{"compound": "KTaO3/PbHf0.5Zr0.5O3 heterojunction, coherently strained to (001)-oriented SrHfO3", "method": "a dielectric-dependent hybrid+SOC", "remark": "this method failed a lab check: barrier for electrons", "conduction band lineup (PbHf0.5Zr0.5O3 measured from KTaO3) [eV]": 0.692}
{"compound": "Pm-3m AuZn (100) on top of Imma SiB3 (100)", "method": "r2SCAN+rVV10", "remark": "this method failed a lab check: work of separation", "work of separation per unit area [J/m^2]": 2.82}
{"compound": "Fm-3m Co2MnGe (111) on top of Fm-3m Cs2SnCl6 (111)", "method": "r2SCAN+rVV10", "remark": "this method failed a lab check: work of separation", "work of separation per unit area [J/m^2]": 1.49}
{"compound": "amorphous Si0.2Zr0.8O2 on a Si substrate", "method": "r²SCAN", "remark": "a learned potential made the glass; this method failed its lab check", "gate dielectric density [g/cm^3]": 4.483, "ion-clamped dielectric constant of the insulator": 3.846}
{"compound": "Fm-3m NaI (110) on top of P4_32_12 Cu2S (100)", "method": "r2SCAN+rVV10", "work of separation per unit area [J/m^2]": 0.30, "smallest cross-interface atomic separation [Å]": 2.64, "dipole-induced potential shift at the interface [eV]": -0.67}
{"compound": "2D heterostructure ZrNBr/WSi2N4", "method": "HSE06 with r2SCAN's spin-orbit shift", "calculated band gap Eg of WSi2N4 [eV]": 2.730, "calculated band gap Eg of ZrNBr [eV]": 2.579}
{"compound": "As in place of Si at the interface of CoSi2(110) on Si(110)", "system": "1.59×10¹⁴ per cm²", "method": "HSE06", "remark": "the contact is strongly strained; an idealized interface; the same calculation in r2SCAN failed its lab check", "energy on the substitutional site in the interior of Si relative to the main interface site [eV]": 0.68, "E(Si site, 3rd atomic layer of Si) − E(main interface site) [eV]": 0.40, "relative energy when substituting for Si in the first Si atomic layer (main interface site = 0) [eV]": 0.00, "E(Si site, bulk CoSi2) − E(main interface site) [eV]": 0.58}
{"compound": "R-3m KErS2(10-14) on Pnma SrCaSn(001)", "method": "r2SCAN+rVV10", "work of separation per unit area [J/m^2]": 0.69, "smallest cross-interface atomic separation [Å]": 2.89, "dipole-induced potential shift at the interface [eV]": -0.18}